DFT results

When Cu(110) + 11.2 I/nm² (adsorbed on the bare surface) (surface unit cell of 0.72 nm²) is calculated with r²SCAN+rVV10 (remark: a rebuilt layer, which a real surface needn't reach; from a provisional projection), the mean I-Cu ICOHP for added I bonded to 3 Cu is -1.24 eV and the mean ICOBI per I–Cu bond, added I with 3 Cu neighbours is 0.20.